DFT results

(101)-oriented α-cristobalite SiO2 with 4.9 single surface silanol groups per square nanometer, etch step (*NH)Si(CH3)3 + HF(g) + H2O(g) → *NH2 + H2O(g) + SiF(CH3)3(g) (HF breaking the last Si-N back bond, with H2O as the proton's relay), periodic slab with a lateral area of 1.63 nm²; RPBE//r2SCAN+rVV10 (remark: not checked against measurements; a proton is already shared or passed in the adsorbed state); combined adsorption energy E_ads of both molecules in the pre-reaction complex (negative if favourable) -0.75 eV